Zn2SnMg2O5 (R3m) was studied in GGA-PBE, where its formation energy per atom equals -1.77 eV per atom.